{"compound": "BaTm2ZnO5", "space_group": "Pnma", "experimental value": "static permittivity 16.1 (at 9.9 GHz)", "method": "GGA-PBE", "ε_s": 21.9}
{"compound": "Cs2Hg3S4", "space_group": "#72", "system": "structure from r2SCAN with the rVV10 vdW correction", "experimental value": "band gap 2.81 eV (direct)", "method": "B3LYP", "calculated direct gap E_g^dir [eV]": 3.22}